Simulation summary

Crystal & System & Method & Remark & Result \\
\hline
asymmetric Σ3 [1-10] tilt boundary of a (552)/(112) bicrystal of bcc Ta & - & r2SCAN & may depend on the cell's size & minimum Ta-Ta distance 2.59 angstrom \\
tantalum at a Σ3 (112)[1-10] symmetrical tilt grain boundary in face-centered cubic copper & occupying Cu lattice sites, 6.39 solutes per nm² & r2SCAN & the solute changed the boundary's structure & minimum Ta-Ta distance 2.53 angstrom; minimum Ta-Cu distance 2.60 angstrom; Ta solute Bader net charge 0.86 e; expansion normal to the boundary relative to the clean boundary 0.29 angstrom \\
Ta at the Σ3 (112)[1-10] CTB in BCC Mo & occupying Mo lattice sites, 8.22 solutes per nm² & r2SCAN & the solute's site lies off the boundary plane & minimum Ta-Ta distance 2.73 angstrom; minimum Ta-Mo distance 2.81 angstrom; Ta solute Bader net charge 0.46 e; expansion normal to the boundary relative to the clean boundary 0.11 angstrom \\